Computed values

r2SCAN on r2SCAN+rVV10 geometries run on ZnO(10-10) (wurtzite), fluorinated, 11.9 F per square nanometre, I atom (bonded to 2 Zn of the surface) of reacted SiH2I2 (split into FH2ISi (with F from the slab, with no bond to the surface) and I (on Zn)), surface coverage 0.75 nm⁻² (remark: the surface is metastable, as it has a lower form; other products may be lower) finished: Bader charge of I (ground state) = -0.30 e, Bader charge of I (with the core hole, counting its charge) = 0.23 e, adsorbate's gain of Bader electrons with the core hole (which overstates the charge transfer) = 0.43
r2SCAN on r2SCAN+rVV10 geometries run on bare NiSi(010), in the setting Pnma, whose b is the shortest axis, I atom (bonded to 2 Ni of the surface) of reacted HfI4 (split into HfI2 (on Ni and Si), I (on Ni) and I (on Si)), coverage 0.89 per nm² (remark: the thin slab distorts; the surface is metastable, as it has a lower form; other products may be lower) finished: Bader charge of I (ground state) = -0.30 e, Bader charge of I (with the core hole, counting its charge) = 0.05 e, adsorbate's gain of Bader electrons with the core hole (which overstates the charge transfer) = 0.74
r2SCAN on r2SCAN+rVV10 geometries run on bare monoclinic ZrO2(-111), I atom (bonded to 2 Zr of the surface) of reacted TiI4 (split into I3Ti (on O and Zr) and I (on Zr)), coverage 0.75 per nm² (remark: other products may be lower) finished: Bader charge of I (ground state) = -0.60 e, Bader charge of I (with the core hole, counting its charge) = 0.08 e, adsorbate's gain of Bader electrons with the core hole (which overstates the charge transfer) = 0.23
r2SCAN on r2SCAN+rVV10 geometries run on OH-terminated amorphous SiO2 (4.1 OH nm⁻²), I atom (in a molecule with no bond to the surface; bonded to Si; one of 4 alike) of intact adsorbed SiI4, surface coverage 0.69 nm⁻² (remark: one small patch, and a learned potential made the glass; the surface is metastable, as it has a lower form) finished: Bader charge of I (ground state) = -0.46 e, Bader charge of I (with the core hole, counting its charge) = 0.14 e, adsorbate's gain of Bader electrons with the core hole (which overstates the charge transfer) = 0.07, range of the initial-state I 3d5/2 shifts over the like atoms (highest less lowest) = 0.27 eV
r2SCAN on r2SCAN+rVV10 geometries run on 1 ML H(fcc)/Ru(0001), I atom (in a molecule with no bond to the surface; bonded to Hf; one of 4 alike) of intact adsorbed HfI4, surface coverage 0.99 nm⁻² finished: Bader charge of I (ground state) = -0.47 e